DFT results

DFT-r2SCAN run on fcc Ir symmetric tilt Σ5 (310)/[001] GB with Nb solute, solute concentration at the boundary of 1 atom/0.94 nm² (remark: not checked against measurements) finished: surface binding energy of the solute relative to a substitutional site in bulk Ir, negative for binding, at the most stable site on either fracture surface = -0.30 eV